{"formula": "HgMnO3", "sg": "Pm-3m", "case": "neutral vacant Mn site, 40-atom supercell", "xc": "PBE+U", "net spin moment of the cell [μB]": 16.98, "largest spin moment on one atom [μB]": 2.961}
{"formula": "BaB2S4", "sg": "Cc", "case": "neutral vacant B site (3-fold site), 28-atom supercell", "xc": "DFT-PBEsol", "net spin moment of the cell [μB]": 1, "largest spin moment on one atom [μB]": 0.298}
{"formula": "Mg4SnGeSi2N8", "sg": "P1", "case": "neutral vacant Mg site (site 2 of 4), 32-atom supercell", "xc": "DFT-PBEsol", "net spin moment of the cell [μB]": 2, "largest spin moment on one atom [μB]": 0.308}
{"formula": "Rb3Cl2Br", "sg": "P-6m2", "case": "S substituting for Br, 1 in 4", "xc": "DFT-PBE", "net spin moment of the cell [μB]": 1, "largest spin moment on one atom [μB]": 0.501}